Calculated properties

Crystal, System, Functional, Remark, Result
O vacancy with added H and F near the a-SiO2/a-InGaZnO4 interface (model 2), 0.4 Å into the amorphous SiO2 from interface 1, r²SCAN, one site in one model; one charge is only metastable; includes a wider rearrangement of the stack; its depth differs with its charge; the same calculation in HSE06 missed its lab check, thermodynamic transition level ε(+2/0) relative to the valence band maximum of amorphous InGaZnO4 2.21 eV
N on O's site with added F near the interface of amorphous Al2O3 on amorphous InGaZnO4, 0.2 Å into the amorphous InGaZnO4 from interface 1, TASK, one site in one model; a metastable level in HSE06; the glass itself may hold the carrier; includes a wider rearrangement of the stack; the same calculation in HSE06 missed its lab check, thermodynamic transition level ε(+2/+1) relative to the valence band maximum of amorphous InGaZnO4 1.97 eV; thermodynamic transition level ε(+1/0) relative to the valence band maximum of amorphous InGaZnO4 1.73 eV